DFT results

Hf2InN in P6_3/mmc, dilute-limit Ne incorporation by r²SCAN => N-site substitutional solution enthalpy of Ne 6.36 eV, heat of solution of neon on the nitrogen sublattice at the solubility limit 6.36 eV, relaxation volume of Ne on the N site 15.1 Å^3